Calculated properties

| Formula | Space group | System | Functional | Remark | Result |
|---|---|---|---|---|---|
| trigonal ScYN2 | P3m1, #156 | - | DFT (PBEsol) | - | hole effective mass m_h* harmonically averaged over directions 0.435 m₀; modulus of rigidity (Hill average) 50.90 GPa; Young's modulus (Voigt–Reuss–Hill average) 136.3 GPa; elastic stiffness constant C11 193.9 GPa; elastic stiffness constant C12 150.3 GPa |
| trigonal ordered Ga0.5Al0.5As0.5Sb0.5 | P3m1, #156 | under uniaxial strain of +0.8% in the [0001] direction | PET-OMAD-S (machine-learned potential) | - | E_strain 0.522 meV/atom; tension-positive uniaxial stress 0.821 GPa |
| Te2V2O9 | Fdd2 | - | r2SCAN meta-GGA | doubtful: it includes the strain energy of another functional's geometry | enthalpy of formation -1.84 eV per atom |
| tetragonal MgHfOs2C4 | P4mm, #99 | - | PET-OMat-S (machine-learned potential) | - | enthalpy of formation 0.34 eV per atom |